DFT results

crystal; system; method; remark; energy of the heaped or upright form less the flat-lying form [eV]
a 6-atom Re cluster on bare monoclinic HfO2(-111); unreacted with the surface; rev-vdW-DF2; "the same calculation in r2SCAN+rVV10 missed its lab check; the flat form isn't level"; -1.96